r2SCAN predicts that Si at the Σ11 (332)[1-10] symmetric tilt grain boundary in bcc W (most stable site, one solute atom per 0.94 nm²) has a shortest Si-W distance from the solute of 2.52 Å, a Bader charge of the Si solute of -0.54 e and a Voronoi volume of the Si solute of 15.2 Å³.